| Crystal | Space group | System | Functional | Remark | Result |
|---|---|---|---|---|---|
| Sn₂TeSe₆ | C2/m | selenium vacancy defect (v_Se), Wyckoff position 4i (0.17, 0, 0.09) | HSE06 | further charges may be stable | transition level above valence band (+2/0) 0.35 eV; transition level below conduction band (+2/0) 0.24 eV |
| Zn₂WO₄ | C2/c | tungsten-on-zinc antisite (W_Zn) | r2SCAN with HSE06 band edges | - | transition level above valence band (0/-2) 1.58 eV; transition level below conduction band (0/-2) 0.29 eV; transition level above valence band (-2/-3) 1.61 eV; transition level below conduction band (-2/-3) 0.26 eV |